Calculated properties

We ran r²SCAN on an In atom (bonded to 5 O; to 6 O without the defect; 3.75 Å from the defect) at interstitial H (charge -1; as a hydroxyl; nearest metals In at 2.7 Å, In at 2.7 Å, In at 2.9 Å, In at 3.3 Å and In at 3.3 Å) in amorphous indium zinc oxide with an atomic In:Zn ratio of 5:1 (remark: such values missed their lab check, which had only other elements; a learned potential made the glass; metals trap two of the electrons, and in HSE06 such forms are almost never as stable as charge +1; includes a lasting rearrangement of the glass; the sign means little, as η is near 1) and found that its QCC C_Q for In-115 is -291 MHz and its ηQ is 0.90.
When an In atom (bonded to 5 O; 2.18 Å from the defect) at an O vacancy (charge +2; the missing O was bonded to 1 In and 2 Ga; nearest metals Ga at 2.2 Å, In at 2.2 Å, Ga at 2.8 Å, Zn at 3.0 Å and In at 3.1 Å) in amorphous In-Ga-Zn-O (In:Ga:Zn = 2:3:1) is calculated with r²SCAN (remark: not checked against measurements; a learned potential made the glass; without the cell's charged background, about 0.2 eV higher per unit of positive charge; with the core hole its sign may differ), the In 1s binding energy shift without final-state effects, relative to the In average in the defect-free film is 0.34 eV and the initial-state In 1s core-level binding energy shift relative to the same atom in the defect-free structure is 0.18 eV.
When gaseous MeCHO (name: acetaldehyde) is calculated with binary-encounter-Bethe (BEB) theory on G0W0 levels//ωB97X-D3(BJ) (remark: not checked against measurements), the electron-impact TICS at 12 eV is 0.128 Å², the electron-impact TICS at 15 eV is 0.473 Å², the electron-impact TICS at 20 eV is 1.75 Å², the electron-impact TICS at 30 eV is 3.96 Å², the electron-impact TICS at 50 eV is 6.00 Å² and the electron-impact TICS at 70 eV is 6.59 Å².
We ran r²SCAN on Mg replacing Al at the (211) twin in θ CuAl₂ (one solute atom per 0.74 nm²) (remark: not checked against measurements) and found that its solute-induced change in the work of separation per solute atom in the Rice-Wang model, lowest-energy site on either fracture surface (negative = embrittling) is -0.11 eV, its change in work of separation per area, solute in the most favourable surface site on either side of the fracture is -0.02 J m-2 and its solute segregation energy to the free surface of CuAl₂, substitutional bulk reference, most favourable site on either fracture surface (negative favours segregation) is -0.41 eV.
We ran optB88-vdW//rev-vdW-DF2 on adsorbed CH₃ on Me-amd-precovered (3.1 nm⁻²) Ru(0001) (1.59 nm² cell, Me-amd: N,N'-dimethylacetamidinate) (remark: the same calculation in rev-vdW-DF2 missed its lab check on clean surfaces) and found that its adsorption energy E_ads (negative = bound) is -1.72 eV.
When the transition state of the gas-phase silylation Ir(acac)3 + SiH4 → Ir(SiH3)(acac)2 + Hacac (singlet path; Hacac: acetylacetone (enol), acac: acetylacetonate) is calculated with ωB97X-D3(BJ), the imaginary frequency magnitude is 790 cm⁻¹, the bond length d_Ir–H of the additional bond between the two reacting species is 1.73 Å, the MBO of the extra Ir–H bond between the two reactants is 0.41 and the q_Hirshfeld (first reactant fragment) is 0.02 e.
We ran r2SCAN+rVV10 on Sr-substituted polar orthorhombic HfO₂ with Sr on 3.12% of cation sites, having compensating vacancies on 1.56% and uncompensated vacancies on 1.56% of its O sites (stress-free, one quasi-random Hf31SrO62 cell) and found that its mean qB(Sr) is 1.59 e, its mean qB(Hf) is 2.69 e and its mean qB(O) is -1.37 e.
When dissolved Fe in V2N [P-31m] (rich limits set by the pure elements or spontaneous vacancies, ignoring other compounds) is calculated with PBEsol on r2SCAN geometries (remark: the same calculation in r2SCAN missed its lab check), the activation energy for V-vacancy-mediated diffusion at equilibrium under V-rich conditions, referenced to the most stable site is 5.12 eV and the equilibrium Ea for V-vacancy-assisted diffusion from the ground-state site, N-rich is 3.44 eV.
When the etch step (*GeH)(*Si)2Si(OH) + HCl(g) → (*Si)2SiCl(OH) + *GeH2 (HCl breaking the Si-Ge dimer bond) on Si₀.₅Ge₀.₅(100): OH on each dimer Si, H on each dimer Ge, on alternate sides of the row (at a site where one Si atom starts bonded to O at 1.66, Si at 2.35, Si at 2.37, Ge at 2.47 Å, 1.22 nm² cell) is calculated with ωB97M-V//r2SCAN+rVV10 (remark: not checked against measurements; one random arrangement of the alloy), the E_ads of the reactant prior to reaction (more negative = stronger binding) is -0.42 eV and the reaction energy relative to the separated reactants is -1.22 eV.
We ran r2SCAN+rVV10 on (Zn, Hf) co-doped layered hexagonal AlN with 16.7% Zn and 16.7% Hf on the cation sites, layers held flat (clamped to the wurtzite phase's (0001) plane at -2% biaxial strain, one quasi-random Al32Zn8Hf8N48 cell) (remark: the same calculation in HSE06 missed its lab check) and found that its calculated energy gap (counting any defect levels) is 1.7 eV.
When an O atom (bonded to 1 In and 2 Ga; 3.05 Å from the defect) at interstitial H (charge +1; as a hydroxyl; nearest metals Ga at 2.3 Å, Ga at 2.4 Å, Zn at 2.5 Å, Zn at 2.6 Å and Ga at 3.1 Å) in amorphous In-Ga-Zn-O (In:Ga:Zn = 1:4:1) is calculated with LAK on r2SCAN geometries (remark: such values missed their lab check; a learned potential made the glass), the ¹⁷O quadrupole coupling C_Q (eQV_zz/h) is 5.30 MHz.
When a vacant Zn site paired with substitutional Cu on the Zn site (Va_{Zn}–Cu_{Zn}) in wurtzite zinc(II) oxide (net spin 4 μB at charge +1 and 3 μB at charge 0) is calculated with HISS (remark: the spin is unsure), the offset ΔQ of the potential energy curve minima for charge states +1 and 0 is 2.96 amu^½ Å and the max. atomic displacement, +1/0 is 0.21 Å.
We ran r²SCAN on a Si dangling bond (backed by two Si and one O) with added OH near the interface of SiO2 on Si0.75Ge0.25(001) strained to Si (0.8 Å into the Si0.75Ge0.25 from interface 2) (remark: one site in one model; the site was built around H, so may be tight; a lower structure may be missing; not checked against measurements) and found that its BE relative to a free OH radical (positive = bound), charge state 0 initial and final is 4.54 eV, its OH dissociation energy to the free OH radical, Fermi level at the valence-band edge of Si₀.₇₅Ge₀.₂₅ is 4.48 eV, its binding energy (positive if bound) relative to a free OH radical, Fermi level at mid-gap of Si₀.₇₅Ge₀.₂₅ is 4.54 eV and its binding energy (positive if bound) relative to a free OH radical, Fermi level at the CBM of Si₀.₇₅Ge₀.₂₅ is 4.54 eV.
When the gas-phase dissociative ionization e⁻ + InBr3(NHMe2) → InBr2(NHMe2) + Br⁺ + 2 e⁻ is calculated with CCSD(T)//ωB97X-D3(BJ) (remark: not checked against measurements), the 0 K thermochemical threshold energy is 15.21 eV.
We ran harmonic transition-state theory on r2SCAN+rVV10//rev-vdW-DF2 on Al(CH₃)Cl* → Al(CH₃)* + Cl* on Ni(111) (remark: the same calculation in rev-vdW-DF2 missed its lab check on barriers; the saddle is mainly another motion than the bond's breaking) and found that its log10 of the rate constant of the forward reaction in s⁻¹ at 200 °C is 11.8, its log10 of the rate constant of the forward reaction in s⁻¹ at 300 °C is 11.9, its log10 of the rate constant of the forward reaction in s⁻¹ at 400 °C is 12.0 and its log10 of the backward rate constant in site⁻¹ s⁻¹ at 300 °C and unit coverages is 9.7.
When H interstitial in amorphous In-Ga-Zn-O (In:Ga:Zn = 1:2:1) (171-atom sample no. 8) is calculated with HSE06 (relaxed in HSE06) + transition-state theory with r2SCAN prefactors (remark: a learned potential made the glass; the activation energy is too high, to judge by measurements), the Ea of defect diffusion in charge state +1, 100–400 °C is 1.44 eV and the log10 of the frequency factor D0 for diffusion in cm²/s, charge +1, 100–400 °C is -1.2.
We ran r²SCAN on an O atom (bonded to 3 In and 1 Ga; 2.99 Å from the defect) at interstitial H (charge -1; as a hydroxyl; nearest metals In at 2.6 Å, Zn at 2.6 Å, In at 2.7 Å, Ga at 2.8 Å and Ga at 3.0 Å) in amorphous In-Ga-Zn-O (In:Ga:Zn = 3:2:1) (remark: such values missed their lab check; a learned potential made the glass; it may ionize in a larger cell; metals trap two of the electrons, and in HSE06 such forms are almost never as stable as charge +1) and found that its ¹⁷O quadrupole coupling C_Q (eQV_zz/h) is 2.42 MHz and its ηQ is 0.27.
When the band of the symmetric Sn-N stretch of N bonded to two C and Sn (mixed with the skeletal bend at N bonded to two C and Sn; one mode per cell) at the reacting site after the step O-SiMe3* + Sn(NMe2)4 → O-Sn(NMe2)3* + SiMe3(NMe2) (earlier: SiMe3(NMe2) binds at O-H and loses NMe2 as HNMe2) on hydroxylated α-cristobalite SiO₂(101) (single silanols, 4.9 OH/nm²) (1.6 nm² cell) is calculated with PBEsol (remark: not checked against measurements; the product may have lower forms), the out-of-plane IR intensity per cell is 1.6 km/mol.
When the etch step (*Ge)(*GeH)2GeBr + HBr(g) → (*Ge)(*GeH)GeBr2 + *GeH2 (HBr breaking the Ge-Ge chain bond) on Ge(110), with one H on each top Ge atom (1.36 nm² cell) is calculated with HSE06-D3(BJ)//r2SCAN+rVV10 (remark: not checked against measurements), the E_ads = E(surface + reactant) − E(surface) − E(reactant) is -0.30 eV and the product energy relative to the separated reactants is 1.04 eV.
When O at a vacancy of Pd near Pd on Al's site in PdAl [P213] is calculated with RPBE + defect scattering theory (remark: not checked against measurements; another form has nearly the same energy), the specific residual resistivity (dilute limit) is 65.0 μΩ cm per at.%.
When the etch step (*As)2(*AsH)GaBr → the surface without it + GaBr(g) (GaBr leaving; once the site has reacted with 1 HBr) on clean GaAs(110) (1.35 nm² cell) is calculated with r2SCAN+rVV10 (remark: a structure isn't fully relaxed; it's only for a move to another site; the saddle may be that of another motion; so low a frequency is only rough), the lower bound on the magnitude of the TS imaginary frequency is 130 cm⁻¹.
When an N atom (bonded to 3 Ga at 1.84 to 1.85 Å; 0.0 Å from the defect's centre; 1.0 Å into the Al0.25Ga0.75N from the interface at the N face (000-1) of Al0.25Ga0.75N) at an N dangling bond (backed by three Ga) (charge -1; 1.0 Å into the Al0.25Ga0.75N from the interface at the N face (000-1) of Al0.25Ga0.75N) in a stack of Al₀.₂₅Ga₀.₇₅N capped with Si₃N₄ on its polar surfaces is calculated with HSE06 ΔSCF (remark: atoms' shifts narrowly missed their lab check; one small model of the interface), the N 1s binding energy shift referenced to the average in the interior of defect-free Al₀.₂₅Ga₀.₇₅N is -1.53 eV.
When an O atom (bonded to 3 Ga; 3.89 Å from the defect) at an O vacancy (charge +2; the missing O was bonded to 3 Ga; nearest metals Ga at 2.0 Å, Ga at 2.2 Å, Ga at 2.2 Å, Ga at 3.1 Å and Ga at 3.6 Å) in amorphous Ga-Zn oxide (Ga:Zn = 5:1) is calculated with LAK on r2SCAN geometries (remark: such values missed their lab check; a learned potential made the glass), the ¹⁷O quadrupole coupling C_Q (eQV_zz/h) is 4.46 MHz.
When the reaction CH₃CH₂I* → C₂H₅* + I* on Mo(110) with 1.1 toluene per nm² preadsorbed (1.75 nm² cell) is calculated with optB88-vdW//rev-vdW-DF2 (remark: the same calculation in rev-vdW-DF2 missed its lab check on clean surfaces' barriers; any barrier to entering the layer is left out; further bonds break past the saddle), the apparent activation energy relative to the gas-phase reactant is -1.21 eV.
We ran r2SCAN+rVV10 on a surface Si atom (bonded to 3 N, and to N of the adsorbate; 0.2 Å below the adsorbate-free surface's top heavy atom; one of 2 alike) beside reacted Ta(NMe2)5 (split into C8H23N4Ta (on N and Si), H (on N) and C2H6N (on Si)) on bare β-Si3N4(0001) (coverage 0.67 per nm²) (remark: the surface is metastable, as it has a lower form; other products may be lower) and found that its smallest bonded Si–N distance is 1.68 Å, its largest bond length d(Si–N) is 1.79 Å and its substrate–adsorbate bond distance d(Si–N) is 1.84 Å.
When the reaction AsH2C(CH3)3(g) + CH3* → AsHC(CH3)3* + CH4(g) (exchange with a surface group; the molecule's H atom bonds to the surface group's C atom, and the rest of the molecule stays on the surface) at a surface Al atom on otherwise clean (110)-oriented AlSb surface (a neighbouring Sb bears H, 1.61 nm² cell) is calculated with r2SCAN+rVV10, the transition-state interatomic distance of the H–C bond made in the reaction is 1.42 Å, the TS bond length of the As–H bond that is cleaved is 1.86 Å, the TS bond length of the Al–C bond that is cleaved is 2.11 Å and the lower bound on ν_imag at the transition state is 1120 cm⁻¹.
We ran r2SCAN + T-matrix and Boltzmann transport on Co on Al's site in wurtzite AlN [P63mc] (charge +1, 5 unpaired electrons, no free-carrier scattering, 1e20 defects/cm³) (remark: this method missed its lab check on dopants that give free carriers; leaves out scattering by the defect's spin or reorientation) and found that its avg. phonon-defect scattering rate (ΔM only, f = 2 THz) is 0.18 ns⁻¹, its avg. phonon-defect scattering rate (ΔM only, f = 3 THz) is 1.1 ns⁻¹, its avg. phonon-defect scattering rate (ΔM only, f = 4 THz) is 4.8 ns⁻¹, its avg. phonon-defect scattering rate (ΔM only, f = 6 THz) is 72 ns⁻¹, its avg. phonon-defect scattering rate (ΔM only, f = 8 THz) is 55 ns⁻¹ and its avg. phonon-defect scattering rate (ΔM only, f = 12 THz) is 45 ns⁻¹.
We ran r²SCAN on an O atom (neighbours Ga at 1.87 Å (which has 5 O), In at 2.13 Å (6 O), In at 2.20 Å (6 O), In at 2.31 Å (6 O)) in amorphous indium gallium oxide with an atomic In:Ga ratio of 1:1 (defect-free, quenched sample 7) (remark: not checked against measurements; a learned potential made the glass) and found that its O 1s binding energy shift without final-state effects, relative to the O average in the defect-free film is -0.03 eV.
We ran HISS on substitutional Rh on the Hf site (Rh_{Hf}) in ordered Hf₀.₅Zr₀.₅O₂ [Pc, #7] (net spin 1 μB at charge -2 and 0 μB at charge -3, in a metastable form at charge -2) (remark: this method missed its lab check) and found that its (2-/3-) CTL above the VBM is 4.45 eV and its (2-/3-) CTL below the CBM is 2.04 eV.
We ran HSE06 on substitutional P on the Se site (P_{Se}) in rock-salt lead(II) selenide [Fm3̄m, #225] (with the pure elements as reservoirs) (remark: not checked against measurements) and found that its formation energy (EF = Eg/2) is 1.51 eV, its thermodynamically stable charge state at EF = E_VBM + Eg/2 is -1 e and its energy of formation for net charge -1 with the electron chemical potential at the VBM is 1.87 eV.
We ran r²SCAN on Al substituting for Si at the coincidence interface of tetragonal MoSi2(110) with Ti(0001) (substituting on the most compressed Si site, one solute atom per 0.71 nm², matched at 4:9 surface cells, rotated by 0.1°, Ti strained by 2.8% and 2.5%) (remark: not checked against measurements; an idealized interface, with no sites tried inside the Ti; a lower structure may exist) and found that its E_seg relative to a substitutional site in bulk MoSi₂ (negative if bound) is 0.64 eV.
When niobium trialuminide [I4/mmm, #139] (D022 structure, under a constant hydrostatic pressure of 4 GPa, in tension along [100], other stresses relaxed, stress and strain counted from the hydrostatic state) is calculated with r²SCAN (remark: past the first instability in r2SCAN), the ΔH at tensile strain ε = 15% is 213.6 meV atom⁻¹, the ΔH at tensile strain ε = 16.2% is 243.4 meV atom⁻¹ and the ΔH at tensile strain ε = 17.5% is 270.1 meV atom⁻¹.